r2SCAN meta-GGA run on monoclinic titanium niobium carbide (TiNb₂C₃) (C2/m) finished: Ti 3d PDOS per atom integrated over occupied states = 2.7, normalized first moment of the occupied Ti 3d projected density of states about EF = -3.76 eV, Nb 4d PDOS per atom integrated over occupied states = 3.9, C 2p PDOS per atom integrated over occupied states = 3.3, normalized first moment of the occupied C 2p projected density of states about EF = -4.17 eV
r2SCAN+rVV10 run on tetragonal BrLuO (P4/nmm) finished: Lu 5d PDOS per atom integrated over occupied states = 1.3, occupied Lu 5d band centre relative to the VBM = -2.67 eV, Lu 4f PDOS per atom integrated over occupied states = 14, occupied Lu 4f band centre relative to the VBM = -2.30 eV, O 2p PDOS per atom integrated over occupied states = 4.9, occupied O 2p band centre relative to the VBM = -2.33 eV
r2SCAN meta-GGA run on LaPtCu4 (P-6m2) finished: La 5d PDOS per atom integrated over occupied states = 2.4, normalized first moment of the occupied La 5d projected density of states about EF = -3.16 eV, La 4f PDOS per atom integrated over occupied states = 0.2, normalized first moment of the occupied La 4f projected density of states about EF = -2.74 eV, Pt 5d PDOS per atom integrated over occupied states = 9.1, normalized first moment of the occupied Pt 5d projected density of states about EF = -3.61 eV
r2SCAN meta-GGA run on BaPdSi2 (Cmcm) finished: Ba 5p PDOS per atom integrated over occupied states = 6.0, normalized first moment of the occupied Ba 5p projected density of states about EF = -13.09 eV, Pd 4d PDOS per atom integrated over occupied states = 9.3, normalized first moment of the occupied Pd 4d projected density of states about EF = -3.70 eV, Si 3p PDOS per atom integrated over occupied states = 3.1, normalized first moment of the occupied Si 3p projected density of states about EF = -2.72 eV
r2SCAN meta-GGA run on trigonal LaYCo₂Ga₂ intermetallic (P3̄m1) finished: La 5d PDOS per atom integrated over occupied states = 2.2, normalized first moment of the occupied La 5d projected density of states about EF = -1.96 eV, La 4f PDOS per atom integrated over occupied states = 0.2, normalized first moment of the occupied La 4f projected density of states about EF = -1.27 eV, Y 4d PDOS per atom integrated over occupied states = 2.1, normalized first moment of the occupied Y 4d projected density of states about EF = -2.29 eV
r2SCAN meta-GGA run on tetragonal IrPd₂Al₃ intermetallic (P4/mmm) finished: Ir 5d PDOS per atom integrated over occupied states = 8.2, normalized first moment of the occupied Ir 5d projected density of states about EF = -3.85 eV, Pd 4d PDOS per atom integrated over occupied states = 9.4, normalized first moment of the occupied Pd 4d projected density of states about EF = -4.20 eV, Al 3p PDOS per atom integrated over occupied states = 2.2, normalized first moment of the occupied Al 3p projected density of states about EF = -4.77 eV
r2SCAN meta-GGA run on tetragonal hafnium rhodium antimonide (HfRh₆Sb) (P4/mmm) finished: Hf 5d PDOS per atom integrated over occupied states = 2.8, normalized first moment of the occupied Hf 5d projected density of states about EF = -2.98 eV, Rh 4d PDOS per atom integrated over occupied states = 8.3, normalized first moment of the occupied Rh 4d projected density of states about EF = -2.68 eV, Sb 5s PDOS per atom integrated over occupied states = 1.5, normalized first moment of the occupied Sb 5s projected density of states about EF = -10.36 eV
r2SCAN meta-GGA run on tetragonal hafnium palladium telluride (Hf₂Pd₉Te) (P4/mmm) finished: Te 5p PDOS per atom integrated over occupied states = 4.1, normalized first moment of the occupied Te 5p projected density of states about EF = -4.53 eV
r2SCAN+U run on monoclinic Ba₂CaCuF₁₄Ga₂ (C2/c) finished: Ba 5p PDOS per atom integrated over occupied states = 5.9, occupied Ba 5p band centre relative to the VBM = -9.42 eV, Cu 3d PDOS per atom integrated over occupied states = 9.1, occupied Cu 3d band centre relative to the VBM = -2.38 eV, Ga 4s PDOS per atom integrated over occupied states = 0.4, occupied Ga 4s band centre relative to the VBM = -5.85 eV
r2SCAN meta-GGA run on hexagonal yttrium titanium rhodium silicide (Y₃Ti₃Rh₉Si₂) (P6̄2m) finished: Si 3p PDOS per atom integrated over occupied states = 2.7, normalized first moment of the occupied Si 3p projected density of states about EF = -4.57 eV
r2SCAN meta-GGA run on monoclinic FeNiPt intermetallic (Cc) finished: Fe 3d PDOS per atom integrated over occupied states = 6.5, normalized first moment of the occupied Fe 3d projected density of states about EF = -3.48 eV, Ni 3d PDOS per atom integrated over occupied states = 8.8, normalized first moment of the occupied Ni 3d projected density of states about EF = -1.89 eV, Pt 5d PDOS per atom integrated over occupied states = 9.1, normalized first moment of the occupied Pt 5d projected density of states about EF = -3.92 eV
r2SCAN+U run on CrTa2O5N (Pc) finished: N 2p PDOS per atom integrated over occupied states = 4.1, occupied N 2p band centre relative to the VBM = -2.29 eV
r2SCAN meta-GGA run on orthorhombic scandium titanium nitride (ScTi₄N₅) (Immm) finished: Sc 3d PDOS per atom integrated over occupied states = 1.5, normalized first moment of the occupied Sc 3d projected density of states about EF = -4.52 eV, Ti 3d PDOS per atom integrated over occupied states = 2.4, normalized first moment of the occupied Ti 3d projected density of states about EF = -4.00 eV, N 2p PDOS per atom integrated over occupied states = 4.2, normalized first moment of the occupied N 2p projected density of states about EF = -5.20 eV
r2SCAN+U run on tetragonal chromium vanadium molybdenum oxide (CrVMoO₆) (P4₂nm) finished: O 2p PDOS per atom integrated over occupied states = 4.9, occupied O 2p band centre relative to the VBM = -3.73 eV
r2SCAN meta-GGA run on tetragonal hafnium nickel silicide (HfNi₁₅Si₄) (P4/mmm) finished: Hf 5d PDOS per atom integrated over occupied states = 3.3, normalized first moment of the occupied Hf 5d projected density of states about EF = -3.41 eV, Ni 3d PDOS per atom integrated over occupied states = 8.9, normalized first moment of the occupied Ni 3d projected density of states about EF = -2.15 eV, Si 3p PDOS per atom integrated over occupied states = 3.0, normalized first moment of the occupied Si 3p projected density of states about EF = -5.09 eV
r2SCAN meta-GGA run on tetragonal Ta₂NiRh intermetallic (I4/mmm) finished: Ta 5d PDOS per atom integrated over occupied states = 4.0, normalized first moment of the occupied Ta 5d projected density of states about EF = -2.64 eV, Ni 3d PDOS per atom integrated over occupied states = 8.8, normalized first moment of the occupied Ni 3d projected density of states about EF = -2.20 eV, Rh 4d PDOS per atom integrated over occupied states = 8.2, normalized first moment of the occupied Rh 4d projected density of states about EF = -3.40 eV
r2SCAN+rVV10 run on Cd2ZnAsI3 (Pm) finished: As 4p PDOS per atom integrated over occupied states = 4.6, occupied As 4p band centre relative to the VBM = -1.71 eV, I 5p PDOS per atom integrated over occupied states = 5.6, occupied I 5p band centre relative to the VBM = -2.65 eV
r2SCAN meta-GGA run on monoclinic calcium europium niobium oxide (CaEu₂NbO₆) (P2₁/c) finished: O 2p PDOS per atom integrated over occupied states = 4.9, normalized first moment of the occupied O 2p projected density of states about EF = -3.91 eV
r2SCAN meta-GGA run on rhombohedral Zr₂Pt₂Zn₁₅ intermetallic (R3̄m) finished: Zr 4d PDOS per atom integrated over occupied states = 3.7, normalized first moment of the occupied Zr 4d projected density of states about EF = -1.85 eV, Pt 5d PDOS per atom integrated over occupied states = 9.3, normalized first moment of the occupied Pt 5d projected density of states about EF = -3.38 eV, Zn 3d PDOS per atom integrated over occupied states = 10, normalized first moment of the occupied Zn 3d projected density of states about EF = -7.72 eV
r2SCAN meta-GGA run on tetragonal TiMo₂Ga₂ intermetallic (P4/mbm) finished: Ti 3d PDOS per atom integrated over occupied states = 2.7, normalized first moment of the occupied Ti 3d projected density of states about EF = -1.84 eV, Mo 4d PDOS per atom integrated over occupied states = 5.5, normalized first moment of the occupied Mo 4d projected density of states about EF = -2.28 eV, Ga 4s PDOS per atom integrated over occupied states = 1.0, normalized first moment of the occupied Ga 4s projected density of states about EF = -7.58 eV
r2SCAN meta-GGA run on Zr2TiInO (P4/mmm) finished: In 5p PDOS per atom integrated over occupied states = 2.5, normalized first moment of the occupied In 5p projected density of states about EF = -2.63 eV, O 2p PDOS per atom integrated over occupied states = 4.8, normalized first moment of the occupied O 2p projected density of states about EF = -7.52 eV
r2SCAN+rVV10 run on rhombohedral Br₃ClI₄Rb₈ (R3̄m) finished: Cl 3p PDOS per atom integrated over occupied states = 5.8, occupied Cl 3p band centre relative to the VBM = -1.38 eV
r2SCAN meta-GGA run on tetragonal Sc₃Ir₂Cu intermetallic (P4/mmm) finished: Sc 3d PDOS per atom integrated over occupied states = 1.9, normalized first moment of the occupied Sc 3d projected density of states about EF = -2.62 eV, Ir 5d PDOS per atom integrated over occupied states = 8.1, normalized first moment of the occupied Ir 5d projected density of states about EF = -3.04 eV, Cu 3d PDOS per atom integrated over occupied states = 9.7, normalized first moment of the occupied Cu 3d projected density of states about EF = -3.27 eV
r2SCAN meta-GGA run on tetragonal AsCrNdO (P4/nmm) finished: Nd 5d PDOS per atom integrated over occupied states = 1.5, normalized first moment of the occupied Nd 5d projected density of states about EF = -4.05 eV, Cr 3d PDOS per atom integrated over occupied states = 5.0, normalized first moment of the occupied Cr 3d projected density of states about EF = -1.95 eV, As 4s PDOS per atom integrated over occupied states = 1.6, normalized first moment of the occupied As 4s projected density of states about EF = -11.04 eV
r2SCAN meta-GGA run on cubic RuIrGaAl intermetallic (F4̄3m) finished: Ga 4p PDOS per atom integrated over occupied states = 2.1, normalized first moment of the occupied Ga 4p projected density of states about EF = -4.43 eV, Al 3p PDOS per atom integrated over occupied states = 2.0, normalized first moment of the occupied Al 3p projected density of states about EF = -4.37 eV
r2SCAN+rVV10 run on orthorhombic HfNTe (Pmmn) finished: Te 5p PDOS per atom integrated over occupied states = 4.3, normalized first moment of the occupied Te 5p projected density of states about EF = -1.78 eV
r2SCAN meta-GGA run on monoclinic Y₂Co intermetallic (C2/m) finished: Y 4d PDOS per atom integrated over occupied states = 2.1, normalized first moment of the occupied Y 4d projected density of states about EF = -1.42 eV, Co 3d PDOS per atom integrated over occupied states = 7.9, normalized first moment of the occupied Co 3d projected density of states about EF = -1.77 eV
r2SCAN meta-GGA run on tetragonal Ti₅RhGa₂ intermetallic (I4/mmm) finished: Ti 3d PDOS per atom integrated over occupied states = 2.9, normalized first moment of the occupied Ti 3d projected density of states about EF = -1.56 eV, Rh 4d PDOS per atom integrated over occupied states = 8.2, normalized first moment of the occupied Rh 4d projected density of states about EF = -3.55 eV, Ga 4s PDOS per atom integrated over occupied states = 1.2, normalized first moment of the occupied Ga 4s projected density of states about EF = -7.02 eV
r2SCAN meta-GGA run on Y5NiIn2 (Pbam) finished: Y 4d PDOS per atom integrated over occupied states = 2.0, normalized first moment of the occupied Y 4d projected density of states about EF = -1.48 eV, Ni 3d PDOS per atom integrated over occupied states = 8.8, normalized first moment of the occupied Ni 3d projected density of states about EF = -2.01 eV, In 5s PDOS per atom integrated over occupied states = 1.2, normalized first moment of the occupied In 5s projected density of states about EF = -5.65 eV
r2SCAN meta-GGA run on orthorhombic copper gallium germanide (Cu₄GaGe) (Cmcm) finished: Cu 3d PDOS per atom integrated over occupied states = 9.7, normalized first moment of the occupied Cu 3d projected density of states about EF = -3.49 eV, Ga 4s PDOS per atom integrated over occupied states = 1.4, normalized first moment of the occupied Ga 4s projected density of states about EF = -6.36 eV, Ga 4p PDOS per atom integrated over occupied states = 2.3, normalized first moment of the occupied Ga 4p projected density of states about EF = -3.49 eV
r2SCAN meta-GGA run on tetragonal ZrNi₂In₅ intermetallic (I4/mmm) finished: In 5p PDOS per atom integrated over occupied states = 2.2, normalized first moment of the occupied In 5p projected density of states about EF = -3.80 eV
r2SCAN meta-GGA run on GeSi (P-6m2) finished: Ge 4s PDOS per atom integrated over occupied states = 1.3, occupied Ge 4s band centre relative to the VBM = -9.61 eV, Ge 4p PDOS per atom integrated over occupied states = 2.8, occupied Ge 4p band centre relative to the VBM = -3.92 eV, Si 3p PDOS per atom integrated over occupied states = 2.7, occupied Si 3p band centre relative to the VBM = -4.06 eV